formula  symmetry  case  functional  remark  result  lab value
As$_{9}$F  No. 146  -  r2SCAN+rVV10  -  formation energy -0.23 eV per atom  -
Cs$_{4}$CuAlTe$_{4}$ (cesium copper aluminum telluride)  No. 23  -  r2SCAN  -  density 4.38 g/cm³; energy above competing phases 24 meV/atom; cohesive energy 2.96 eV/atom  -
SrMo$_{2}$SnAs$_{6}$ (strontium molybdenum tin arsenide)  No. 1  -  r2SCAN  -  formation energy -0.32 eV per atom  -
L12 MnNi$_{3}$  -  -  r2SCAN  -  largest atomic moment 3.54 μB; magnetisation 1.45 T; size of the spin polarisation at Fermi level 30 %  ordered moment 3.2 μB (for Mn, ordered alloy), saturation magnetisation 1 T (L1_2)
Mn$_{22}$GaB$_{6}$ (manganese gallium boride)  No. 225  -  r2SCAN  the magnetic order is undecided  net magnetic moment 0.12 μB per atom  -
MgCd$_{2}$Te$_{3}$ (magnesium cadmium telluride)  No. 36  light: lamp, lifetime: 1, gap: HSE06, bands: semilocal  HSE06, with r2SCAN's spin-orbit correction  -  calculated band gap in the cell 1.87 eV  -
Gd$_{2}$SnO$_{4}$ (gadolinium tin oxide)  No. 15  -  r2SCAN+rVV10  -  calculated least direct gap 2.36 eV  -
Mg$_{2}$BeSi$_{3}$N$_{6}$  No. 1  -  r2SCAN, from the elastic constants  -  longitudinal sound speed of a polycrystal 10.89 km/s; shear sound speed of a polycrystal 6.42 km/s; Debye temperature from the elastic constants 990 K  -